Calculated properties

nickel indium antimonide Ni$_2$InSb (Pmn2$_1$, No. 31), (100) facet, thickness t = 5.7 Å; PBE; E$_{vac}$ − E$_F$ 4.5 eV
CuZn (R-3m), (10-10) surface, 4.5 Å film; PBEsol; E$_{vac}$ − E$_F$ 4.5 eV
Ta-Ti-Ru compound TaTiRu$_2$, (110)-cut slab, about 9 Å thick, with nickel in place of the outermost ruthenium; r2SCAN; E$_{vac}$ − E$_F$ 4.1 eV
Zr-Ga compound Zr$_3$Ga$_2$ (P4/mbm, No. 127), (100) facet, thickness t = 14.5 Å; r2SCAN; E$_{vac}$ − E$_F$ 3.7 eV
HfZr2TaS8 (P2), sheet, 1 layer; r2SCAN+D3(BJ); E$_{vac}$ − E$_F$ 5.3 eV
(11$\bar{2}$0) TiHfCN surface (R3m, No. 160), thickness t = 7.8 Å; vdW-DF-cx; E$_{vac}$ − E$_F$ 3.1 eV
tantalum niobium nitride TaNbN$_2$ (P$\bar{3}$m1, No. 164), (10$\bar{1}$0) facet, thickness t = 10.1 Å; PBE; E$_{vac}$ − E$_F$ 3.3 eV
IrPtGe2 (Pmn21), (100) surface, 3.7 Å film; PBE; E$_{vac}$ − E$_F$ 4.7 eV